Calculated properties

We ran r2SCAN meta-GGA on molybdenum iridium silicide (Mo2IrSi3) in P4/mmm and found that its average volume per atom is 13.5 Å3/atom. We ran DFT-LDA on Bi2Sn2O7 in C2/m and found that its calculated band gap Eg is 1.67 eV. Experiment gives Bi2Sn2O7 (phase not stated) an optical gap of 2.75 eV (Tauc plot, hydrothermal powder, UV-vis diffuse reflectance).